r2SCAN run on Si:S (Fd-3m, [S] = 3.9×10²⁰ cm⁻³, 0.781% of Si sites), periodic array of neutral dopants, at the undoped r2SCAN lattice (remark: not checked against measurements) finished: calculated bandgap variation arising from impurity-induced lattice strain alone = -0.001 eV
PBEsol run on monolayer SnGeSeTe adopting the SnS structure, with Ge and Te located above Sn and Se, uniform polarization reversal at fixed lattice (remark: not checked against measurements) finished: polarization switching barrier = 1.71 meV per 4-atom cell
HSE06 run on V_O–S complex near the a-HfO2/a-In2O3 interface, 0.0 Å into the amorphous HfO2 from interface 1 (remark: one site in one model; its depth differs with its charge) finished: total spin moment in charge state +3 = 1 μ_B, d_min of the S atom (bond to O, q = +3) = 1.612 Å, net atomic charge on the S atom from IAO population analysis, charge state +3 = 0.44 e, maximum Hirshfeld spin moment on a single atom (O), charge state +3 = 0.40 μ_B
RPBE run on isolated Pt adatom on Ru(0001) under 1.5% biaxial compressive strain (remark: not checked against measurements) finished: lowest hopping diffusion barrier = 0.205 eV
optB88-vdW on rev-vdW-DF2 geometries run on bare TiN(100) surface, ordered monolayer of the phosphonic acid C11H26NO3P (R-PO(OH)2 → RPO3H* + ½ H2, R = 11-aminoundecyl), 4.48 molecules per nm², 2 per cell (remark: this kind of calculation missed its lab check; such changes were mostly too negative; noisy by about 0.05 eV) finished: work function change upon coating = 0.32 eV
ωB97M-V//r2SCAN+rVV10 run on LaCl3 (10-10) surface, reaction La(dmae)* + 2 Cl* → La vacancy + LaCl2(dmae)(g) (dmae = 2-dimethylaminoethoxide) at a top La atom (originally bonded to 8 Cl), 1.96 nm² cell (remark: not checked against measurements) finished: E_des of the etch product = 5.40 eV
HSE06 on r2SCAN geometries run on amorphous multicomponent oxide with In, Ga and Zn cations in a mole ratio of 2:3:1, Ga atom (bonded to 4 O; to 5 O without the defect; 2.20 Å from the defect) at an O vacancy (charge +2; the missing O was bonded to 2 In and 2 Ga; nearest metals Ga at 2.2 Å, In at 2.4 Å, In at 2.5 Å, Ga at 3.0 Å and Ga at 3.3 Å) (remark: such values missed their lab check; a learned potential made the glass) finished: NQCC C_Q for Ga-71 = -14.8 MHz
RPBE//r2SCAN+rVV10 run on 2×1-reconstructed Si(001) with all other surface sites terminated by Cl, reaction I* + H* → HI(g) (recombinative desorption) at the two atoms of one dimer (Ge-I and Ge-H), 2.36 nm² cell (remark: r2SCAN+rVV10 missed its lab check on barriers) finished: Ea = 1.45 eV, reverse activation barrier Ea,r with respect to the adsorbed products = 0.09 eV, largest energy rise from any state to any later state along the reaction coordinate, including product desorption = 1.51 eV
LAK with a full core hole on r2SCAN geometries run on amorphous multicomponent oxide with In, Ga and Zn cations in a mole ratio of 1:2:1, O atom (neighbours Ga at 1.82 Å (which has 4 O), Ga at 1.88 Å (4 O), In at 2.15 Å (5 O)), defect-free, quenched sample 7, 1 eV broadening, energy scale calibrated to ZnO's measured peak (remark: such values missed their lab check; a learned potential made the glass) finished: O K-edge absorption onset at a cross section of 0.25 Mb = 532.20 eV, center of gravity of the O K-edge absorption from 528 to 548 eV = 538.65 eV, oxygen K-edge absorption peak energy (1st of 4 peaks) = 533.4 eV, photon energy of O K-edge absorption peak 2 of 4 = 537.1 eV, energy of the 3rd of 4 peaks in the O K-edge XAS spectrum = 540.1 eV, photon energy of the 4th of 4 absorption maxima at the oxygen K edge = 545.0 eV
r2SCAN+rVV10 run on CaMgSi2O6 with an amorphous structure, one N2 molecule, at one cell's bottleneck, in a ring of 1 Ca, 1 Mg, 4 Si and 6 O atoms, centred 1.71 Å from the nearest atom of the undisturbed glass, closest contact N to Ca 2.47 Å (remark: a learned potential made the glass; bonds of the glass change) finished: jump length across the barrier = 2.5 Å, largest net host-atom displacement for the hop across the barrier = 1.6 Å, barrier height of that single hop above the higher of its two minima, at coarser numerical settings = 0.45 eV, saddle-point energy of that single hop relative to its lower-energy endpoint (lower-precision settings) = 0.50 eV
G0W0@ωB97X-D3(BJ)//ωB97X-D3(BJ) run on gaseous Mo(tBu)Cl5, name: (tert-butyl)pentachloromolybdenum (remark: not checked against measurements) finished: ionisation energy of occupied level 13, counted from the highest, degenerate levels grouped = 13.7 eV, ionisation energy of occupied level 14, counted from the highest, degenerate levels grouped = 13.8 eV, ionisation energy of occupied level 15, counted from the highest, degenerate levels grouped = 14.3 eV, ionisation energy of occupied level 16, counted from the highest, degenerate levels grouped = 14.7 eV, ionisation energy of occupied level 17, counted from the highest, degenerate levels grouped = 14.9 eV, ionisation energy of occupied level 18, counted from the highest, degenerate levels grouped = 16.1 eV
r2SCAN run on Co replacing Si at the Σ11 (113)[1-10] STGB in fluorite-structure NiSi2, one solute atom per 0.72 nm² (remark: not checked against measurements; the cut leaves faces that lie above the crystal's plain ones) finished: change in Griffith work of interfacial separation per solute atom (Rice-Wang, negative if embrittling), solute kept at the site where cleavage finds it = 1.65 eV, ΔW_sep per unit area, no solute redistribution after cleavage = 0.37 J m⁻², free-surface segregation energy ΔE_seg^FS in NiSi2, relative to the solute on a substitutional bulk site, with the solute where cleavage leaves it (negative = segregation favored) = 1.29 eV
RPBE//rev-vdW-DF2 run on the reaction Co(iPr-dad)2* → Co(iPr-dad)* + iPr-dad* on Si-terminated CoSi2(111) precovered with 6.1 H per nm², 1.49 nm² cell, iPr-dad: 1,4-diisopropyl-1,4-diazabutadiene (remark: a structure isn't fully relaxed) finished: change in transition-state energy from the clean surface, with both energies relative to the gas = 1.52 eV
r2SCAN run on silicon carbide in P63mc, substitutional N on the Si site at a pure-edge threading dislocation (b = a), 4H polytype, Burgers vector 1/3⟨11-20⟩, line along [0001], glide plane (1-100), lowest core structure found, one defect per 10.1 Å of line (remark: this method missed its lab check in Si; may not be converged with the cell's size; a better reconstructed core would probably bind less) finished: Eb to the dislocation (q = +1, Eb > 0 attractive) = 5.59 eV
HSE06 on r2SCAN geometries run on amorphous multicomponent oxide with In, Ga and Zn cations in a mole ratio of 4:1:1, O atom (bonded to 3 In at 2.11 to 2.15 Å), defect-free, quenched sample 7 (remark: such values missed their lab check; a learned potential made the glass) finished: ¹⁷O quadrupole coupling constant (C_Q) = 6.00 MHz
DD-RSH-CAM run on tetragonal lead titanate, Ir incorporated on the Pb sublattice finished: zero-phonon line energy E_ZPL for capture of an electron by the defect with charge 0 = 2.06 eV, Franck–Condon shift for electron capture at charge 0 = 0.97 eV, mean energy of the phonons coupled to electron capture by a center of charge 0 = 67 meV, lower bound on the HR factor for electron capture at charge 0 = 14.6, classical NMP barrier (e⁻ capture, initial charge state 0) = 0.30 eV, luminescence peak if a centre of charge 0 captures an electron radiatively = 1.09 eV
r2SCAN on r2SCAN+rVV10 geometries run on bare Al(111) slab, Cl atom (bonded to Si) of intact adsorbed SiHCl3, coverage 0.91 per nm² (remark: partly dissociated, with a bond stretched by over 18%; at best metastable, as a reacted form is lower; a charge-transfer final state, so the main line may lie higher) finished: Bader charge on core-ionised Cl, counting the hole's positive charge = -0.06 e, adsorbate's uptake of Bader electrons in response to core ionisation (overstates the charge transfer) = 0.55
r2SCAN run on InP in F-43m, Ge on In's site at the P core of the Lomer edge dislocation, Burgers vector 1/2⟨110⟩, line along ⟨110⟩, glide plane (001), core structure: 5/7 ring, one defect per 16.7 Å of line (remark: this method missed its lab check in Si; includes the potential of a charged line, which depends on the cell; the crystal between the cell's cores is strongly sheared) finished: Eb to the dislocation (Eb > 0 attractive), EF − E_VBM = 0.37 eV = 0.60 eV, Eb to the dislocation (Eb > 0 attractive), EF − E_VBM = 0.61 eV = 0.60 eV
rev-vdW-DF2 run on amorphous SiO2 with 4.1 OH per nm², band of the bend of OH bonded to Si (the 2nd highest in wavenumber of 3 such; one mode per cell) at the reacting site before the step O-H* + SiMe3(OMe) → O-SiMe2(OMe)* + CH4, 1.5 nm² cell (remark: such values missed their lab check in r2SCAN+rVV10; one small patch, and a learned potential made the glass) finished: harmonic vibrational wavenumber ν̃ = 912 cm^-1
HSE06 on r2SCAN geometries run on amorphous Ga-Zn-O with Ga:Zn = 1:1, Zn atom (bonded to 5 O; 3.94 Å from the defect) at an O vacancy (charge 0; the missing O was bonded to 2 Ga and 1 Zn; nearest metals Ga at 1.5 Å, Ga at 1.6 Å, Zn at 2.3 Å, Zn at 3.3 Å and Ga at 3.6 Å) (remark: such values missed their lab check; a learned potential made the glass) finished: ⁶⁷Zn quadrupolar coupling constant C_Q = -10.0 MHz
r2SCAN+rVV10 run on free-standing (110) slab of zinc blende (F-43m) GaN, 10 cation layers thick, indexed on a 4.5 × 4.5 × 4.5 Å cell, 2×2 cell, with 6 H2O taken up on each face per 57 Å² cell (remark: not checked against measurements) finished: mean interplanar spacing of cation planes 1 and 2 over both film surfaces, indexed from each surface inwards = 1.675 Å, mean interplanar spacing of cation planes 2 and 3 over both film surfaces, indexed from each surface inwards = 1.550 Å, mean interplanar spacing of cation planes 3 and 4 over both film surfaces, indexed from each surface inwards = 1.608 Å, mean interplanar spacing of cation planes 4 and 5 over both film surfaces, indexed from each surface inwards = 1.578 Å, mean interplanar spacing of cation planes 5 and 6 over both film surfaces, indexed from each surface inwards = 1.599 Å
rev-vdW-DF2 run on Pt(C2H5)F5* → Pt(C2H4)F5* + H* on Pt(111) (remark: further bonds break past the saddle) finished: r(C···H) of the scissile bond in the transition structure = 1.64 Å, abs(ν_imag) at the TS, rigid slab = 867 cm^-1, net adsorbate charge at the transition state from Bader analysis = -0.96 e, ZPVE correction to the forward barrier height = -0.14 eV
optB86b-vdW on r2SCAN geometries run on Ta2N in P-31m, Ga on N's site, the lowest of the inequivalent sites (remark: not checked against measurements) finished: solution energy of Ga relative to bulk Ga and N2 = 6.57 eV
CCSD(T)//ωB97X-D3(BJ) run on gas-phase dissociative electron attachment e⁻ + SnCl3(OEt) → SnCl2(OEt)⁻ + Cl (remark: not checked against measurements) finished: thermochemical threshold Eth(0 K) = -0.23 eV